Calculated properties

* clean Co(0001) surface, surface Co atom (bonded to 9 Co, and to 3 C of the adsorbate; level with the adsorbate-free surface's top heavy atom) beside intact adsorbed Mo(C6H6)2, θ = 1.19 nm⁻²: PBEsol ΔSCF on r²SCAN+rVV10 geometries (remark: its lab check passed, but had no case like this; partly dissociated, with a bond stretched by over 18%; its calibration, in a metal, may not carry over; about the mean of a spin-split line) core-level Co 2p3/2 binding energy (from the Fermi level, calibrated to one measured line) 778.33 eV